quartz (silicon dioxide) (P3221), N_O–Na_i pair, charge +1, spin 1/2, about C1 symmetry, nucleus: Si with 3 O at 1.59 to 1.63 Å and 1 N at 1.72 Å, 1.72 Å from the atom with the most spin; PBEsol on HSE06 geometries (remark: the isotropic part lacks core polarization); ²⁹Si a_iso: 33.3 MHz; ²⁹Si dipolar hyperfine coupling T (A∥ = a_iso + 2T): 0.60 MHz
4H-silicon carbide (P63mc), As_Si–Be_Si pair, 4H polytype, charge 0, spin 1/2, on the hexagonal site of Si and the quasi-cubic site of Si, about C1 symmetry, nucleus: Si with 4 C at 1.86 to 1.90 Å, 1.86 Å from the atom with the most spin, the 2nd highest in isotropic coupling's size of 3 such; HSE06 (remark: the isotropic part lacks core polarization); ²⁹Si a_iso: 26.3 MHz; ²⁹Si dipolar hyperfine coupling T (A∥ = a_iso + 2T): 0.82 MHz
diamond cubic Si (Fd-3m), Zn on Si's site next to interstitial Li, charge 0, spin 1/2, about C1 symmetry, nucleus: Si with 4 Si at 2.36 to 2.37 Å, 3.82 Å from the atom with the most spin; HSE06 (remark: probably depends on the cell's size; the isotropic part lacks core polarization); ²⁹Si a_iso: -10.5 MHz; ²⁹Si dipolar hyperfine coupling T (A∥ = a_iso + 2T): -4.92 MHz
zinc-blende Si0.5Ge0.5 (F-43m), point defect Ni_Si, an ordered alloy, charge -2, spin 1, about C3v symmetry, nucleus: Si with 4 Ge at 2.40 to 2.41 Å, 3.87 Å from the atom with the most spin, mean of 6 alike; PBEsol on HSE06 geometries (remark: not a gapped ground state in this method; the isotropic part lacks core polarization); ²⁹Si a_iso: -14.4 MHz; ²⁹Si dipolar hyperfine coupling T (A∥ = a_iso + 2T): -1.93 MHz
beta-Si3N4 (P63/m), Re on Si's site, charge +1, spin 1, about Cs symmetry, nucleus: Si with 4 N at 1.71 to 1.74 Å, 3.01 Å from the atom with the most spin, mean of 2 alike; r2SCAN on HSE06 geometries (remark: the isotropic part lacks core polarization); ²⁹Si a_iso: -11.5 MHz; ²⁹Si dipolar hyperfine coupling T (A∥ = a_iso + 2T): -1.23 MHz
ZrSiO4 (zirconium orthosilicate) (I41/amd), F_O–F_O pair, charge +1, spin 1/2, about C2 symmetry, nucleus: Si with 4 O at 1.61 to 1.63 Å, 3.6 Å from the atom with the most spin, mean of 2 alike; PBEsol on HSE06 geometries (remark: this charge is never the stable one; the isotropic part lacks core polarization); ²⁹Si a_iso: -0.38 MHz; ²⁹Si dipolar hyperfine coupling T (A∥ = a_iso + 2T): -0.89 MHz
hafnon (hafnium orthosilicate), La_Hf–H_i pair, charge -1, spin 1/2, about C1 symmetry, nucleus: Si with 4 O at 1.62 to 1.64 Å, 1.87 Å from the atom with the most spin; HSE06 (remark: this charge is never the stable one; the isotropic part lacks core polarization); ²⁹Si a_iso: 29.6 MHz; ²⁹Si dipolar hyperfine coupling T (A∥ = a_iso + 2T): -1.48 MHz
β-gallium(III) oxide, Fe_Ga–Si_Ga pair, charge +1, spin 5/2, on the Ga site with 4 O at a mean 1.84 Å and the Ga site with 6 O at a mean 2.00 Å, about Cs symmetry, nucleus: Si with 4 O at 1.65 Å, part of the defect, 3.29 Å from the atom with the most spin; HSE06 (remark: the isotropic part lacks core polarization); ²⁹Si a_iso: -0.69 MHz; ²⁹Si dipolar hyperfine coupling T (A∥ = a_iso + 2T): -0.40 MHz